DFT results

According to hybrid DFT (HSE06), Mg8Hg3Al2Se12S2 (P-4m2) has a calculated minimum vertical gap between the valence and conduction bands of 1.62 eV and a calculated band gap including spin-orbit coupling of 1.59 eV. At the DFT (r2SCAN) level, the (210) surface of SmGaN (P4/nmm) shows a work function φ of 2.8 eV. At the hybrid DFT (HSE06) level, Mg6TiO8 (C2) shows a calculated minimum vertical gap between the valence and conduction bands of 4.86 eV, a density of 3.61 g/cm³ and a signed distance to the hull of all other phases (positive above) of 25 meV atom⁻¹. According to r²SCAN+U, Cu3Al2W2O12 (Pn-3) has a volume of 10 Å^3/atom. According to hybrid DFT (HSE06), PbNb2Mo4S12 (Pnnm) has a calculated band gap including spin-orbit coupling of 1.14 eV. At the HSE06, as a correction to r²SCAN+rVV10 level, the (100) surface of SiAsS (Pnna) (against: water) shows an IP_HSE06 of 6.27 eV and a HSE06 electron affinity of 3.25 eV. According to DFT (r2SCAN), the (11-20) surface of Fe2Rh3Al (P-3m1) has a surface energy σ of 2.1 J m⁻². At the DFT (r2SCAN) level, LaHf2N3 (P6_3/mmc) shows a formation energy of -1.8 eV per atom. At the DFT (r2SCAN) level, La8Ac3Cr4ThN20 (P4) shows a specific surface energy of the easiest face in its most favourable termination of 1.12 J m⁻². According to r²SCAN+rVV10, GaAl2Sb3 (010) (Cc) has an ionization energy of 5.0 eV. At the r²SCAN+rVV10 level, Sn2GeO6 (10-2) (P2_1/c) shows a surface energy σ of 1.6 J m⁻². At the DFT (r2SCAN) level, CaNb3O6 (P6322) shows a magnetic moment per atom of 0.0 μB per atom.